Formula	Space group	System	Functional	Remark	Substitution energy [eV]
PbSnF4	No. 20	Sb substitutional on Sn, 1 of 4 replaced	DFT (PBEsol)	-	2.2
ordered Ta0.5Nb0.5C	No. 166	W substitutional on Ta, 1 of 8 replaced	DFT (r2SCAN)	-	1.9
rocksalt ZrN	-	S substitutional on N, 1 of 16 replaced	SevenNet-l3i5 (machine-learned potential)	-	1.6
ordered Cd0.2Hg0.8Te	No. 8	S substitutional on Te (site 4 of 5), 1 of 15 replaced	DFT (LDA)	doubtful: it includes the strain energy of another functional's geometry	-0.1
Hf3TiC2N2	No. 99	F substitutional on N (next to 2 Hf and 4 Ti), 1 of 8 replaced	AM05	doubtful: it includes the strain energy of another functional's geometry	-0.6
MoCSi	No. 107	Ga substitutional on C, 1 of 9 replaced	DFT (r2SCAN)	-	-2.2
α-Fe	-	Ag at a substitutional site, 1 of 32 replaced	DFT (PBEsol)	-	2.0
ordered ZnSe0.5Te0.5	No. 160	In substitutional on Zn (next to 1 Se and 3 Te), 1 of 14 replaced	DFT (r2SCAN)	-	1.6
GaBP2	P3m1	Ge substituting for Ga, 1 in 9	PBEsol+D3(BJ)	doubtful: it includes the strain energy of another functional's geometry	0.9
ScGa2AlN4	P-42m	Si substituting for Ga, 1 in 8	SCAN	doubtful: it includes the strain energy of another functional's geometry	0.1
NbGeSb	No. 129	Pb substitutional on Sb, 1 of 8 replaced	DFT (PBEsol)	-	0.8
SnGeSSe3	No. 156	P substitutional on Se (site 3 of 3), 1 of 12 replaced	r2SCAN+rVV10	doubtful: it includes the strain energy of another functional's geometry	1.6
Fe6Al2C	No. 123	Mo substitutional on Fe (14-fold site), 1 of 24 replaced	SevenNet-l3i5 (machine-learned potential)	-	1.1
Ti3SeS2	No. 8	Zr substitutional on Ti (next to 3 S and 3 Se), 1 of 18 replaced	DFT (PBEsol)	-	0.0
PbSiC2	No. 115	Sb substitutional on Pb, 1 of 8 replaced	PET-OMat-S (machine-learned potential)	-	-0.9
ordered Ga0.5Al0.5P	No. 156	Mg substitutional on Al (site 2 of 3), 1 of 9 replaced	DFT (r2SCAN)	doubtful	1.3